DFT results

Q: What does DFT (r2SCAN) give for Hf4AlGeN2 [P-6m2, hexagonal]?
A: The DOS at the Fermi level (SOC included) is 0.33 per eV per atom.

Q: What does DFT (r2SCAN) give for Ir7Sn4B3 [P63/m, hexagonal]?
A: The DOS at the Fermi level (SOC included) is 0.41 per eV per atom.

Task: estimate the r2SCAN+rVV10 result for Y4GeSb2Se [P2/m, monoclinic].
Answer: DOS at the Fermi level (SOC included) 0.13 per eV per atom

Q: What does DFT (r2SCAN) give for quaternary Heusler MnCoRhSn?
A: The DOS at the Fermi level (SOC included) is 0.30 per eV per atom.